We ran r2SCAN+rVV10 on the etch step (*Si)2(*SiH)GeH + H2O(g) → (*Si)2GeH(OH) + *SiH2 (H2O breaking the Ge-Si dimer bond) on H-terminated Si0.5Ge0.5(100)-(2×1) surface with one H per dimer atom (site with one Ge atom initially bonded to one H (1.54 Å) and three Si (2.40, 2.41, 2.44 Å), 1.22 nm² surface cell) (remark: one random arrangement of the alloy) and found that its r(Ge–O) for the newly formed bond, product is 1.80 Å and its r(Si–H) for the newly formed bond, product is 1.48 Å.